Calculations on the reaction [C5H7O2]* + MoO2Br2 → Br* + [C5H7O2]MoO2Br* at a full inhibitor layer of acetylacetone (enol) (bound by Hacac → C5H7O2* + ½ H2; 3.3 per nm²) on bare Mo(110) slab (A = 1.54 nm² per cell) with r²SCAN+rVV10 (remark: not checked against measurements; from a constrained structure, not a true saddle; the true top may be higher) yield a transition-state energy relative to the separated reactants of 0.45 eV. Calculations on Br on C's site in 3C-SiC (space group F-43m) (charge +3, no free-carrier scattering, 1e20 defects/cm³) with PBEsol (partly with r²SCAN force constants) + T-matrix and Boltzmann transport (remark: the same calculation in r2SCAN missed its lab check on dopants that give free carriers; may not be converged in the phonon mesh; from a small supercell, whose images affect the defect strongly) yield a κ$_{L}$ (300 K, defect mass perturbation only) of 211 W/mK. With LAK ΔSCF on r²SCAN geometries, we obtain for a Zn atom (neighbours O at 1.98, 2.00 and 2.06 Å; H at 1.67 Å; nearest metal Zn at 2.88 Å; 1.67 Å from the defect) at an O vacancy holding one H (charge -1; as H on metal; the missing O was bonded to 1 Ga and 2 Zn; nearest metals Zn at 1.8 Å, Zn at 2.1 Å, Zn at 2.7 Å, Zn at 2.7 Å and Ga at 2.9 Å) in amorphous oxide of Ga and Zn in the atomic ratio 1:5 (remark: not checked against measurements; a learned potential made the glass; metals trap two of the electrons, and in HSE06 such forms are almost never as stable as charge +1; without the cell's charged background, about 0.2 eV higher per unit of positive charge) a Zn 2p core-level binding energy shift relative to the Zn average in the defect-free film of -0.07 eV. With rev-vdW-DF2, we obtain for Ni(PF$_{3}$)$_{4}$(g) + 1/2 Si$_{2}$H$_{6}$(g) → NiSi(s) + 4 PF$_{3}$(g) + 3/2 H$_{2}$(g) (remark: this method missed its lab check, putting depositions too far uphill) a ZPE-uncorrected reaction energy (electronic energies only) of 0.64 eV, a reaction Gibbs energy at 200 °C with all gaseous species at partial pressures of 1 bar of -2.36 eV, a reaction Gibbs energy at 300 °C with all gaseous species at partial pressures of 1 bar of -2.91 eV and a reaction Gibbs energy at 400 °C with all gaseous species at partial pressures of 1 bar of -3.47 eV. With HSE06 hybrid DFT, we obtain for interstitial H in amorphous In-Zn oxide (In:Zn = 1:5) (remark: a learned potential made the glass; not checked against measurements; the RPA puts such levels lower in energy) a standard deviation over sites of the (+1/-1) transition level (only hydride configurations counted for charge -1) of 0.24 eV. With PBE0-D3(BJ)//ωB97X-D3(BJ), we obtain for the gas-phase dissociation SiEt2Cl2 → SiEtCl2 + C2H5 (remark: not checked against measurements) a D_0 of 3.63 eV. Calculations on the reaction O-H* + Hf(MeCp)2Me2 → O-Hf(MeCp)Me2* + MeCpH (Hf(MeCp)2Me2 = dimethylbis(methylcyclopentadienyl)hafnium) on methylated a-SiO$_{2}$ representing SiOCH, with surface densities of 2.8 nm⁻² for Si-CH$_{3}$ and 1.4 nm⁻² for OH (A = 1.45 nm², P = 10 Pa) with transition-state theory on rev-vdW-DF2//r²SCAN+rVV10 (remark: this method missed its lab check on sticking probabilities; one patch of a glass that a learned potential made; the slab may have a lower form; with estimated vibrations) yield a common logarithm of the net per-site reaction rate in s⁻¹ at 150 °C, competition from other reactions ignored of -9.5, a common logarithm of the net per-site reaction rate in s⁻¹ at 250 °C, competition from other reactions ignored of -8.2, a common logarithm of the net per-site reaction rate in s⁻¹ at 350 °C, competition from other reactions ignored of -7.3 and a common logarithm of the net per-site reaction rate in s⁻¹ at 450 °C, competition from other reactions ignored of -6.6. Calculations on an O atom (bonded to 3 Ga; 3.11 Å from the defect) at an O vacancy holding one H (charge +1; as H on metal; the missing O was bonded to 3 Ga; nearest metals Ga at 1.7 Å, Ga at 2.0 Å, Ga at 2.0 Å, Ga at 2.9 Å and Ga at 3.1 Å) in amorphous Ga2O3 with HSE06 on r²SCAN geometries (remark: such values missed their lab check; a learned potential made the glass) yield a NQCC C_Q for ¹⁷O of 6.13 MHz.